LaPdIn2(021) surface [Cmcm, orthorhombic]; LDA; vacuum work function: 3.66 eV
MgNi2Sb(10-11) surface [P6_3/mmc, hexagonal], nonmagnetic calculation; r²SCAN; vacuum work function: 3.98 eV
Nb10Ge7 [P-31m], (20-21) surface; r²SCAN; vacuum work function: 4.15 eV
Y2Ir2Ga [Immm], (103) surface; r²SCAN; vacuum work function: 3.38 eV
RhSnS(001) surface [P2_1/c, monoclinic]; r²SCAN; vacuum work function: 4.78 eV
Nb4B3C2(010) surface [Cmcm, orthorhombic]; r²SCAN; vacuum work function: 3.15 eV
Sc3MgC [Pm-3m], (111) surface; LDA; vacuum work function: 4.01 eV
TiNbIr2(102) surface [P4/mmm, tetragonal]; r²SCAN; vacuum work function: 4.26 eV
PdAuPb(130) surface [Cmcm, orthorhombic]; r²SCAN; vacuum work function: 4.32 eV
UZrC2 [R-3m], (10-17) surface; LDA; vacuum work function: 3.20 eV
Sc4AuGa3 [P4/mmm], (118) surface; r²SCAN+rVV10; vacuum work function: 3.61 eV
Ti2WGa(103) surface [P4/mmm, tetragonal]; r²SCAN; vacuum work function: 4.41 eV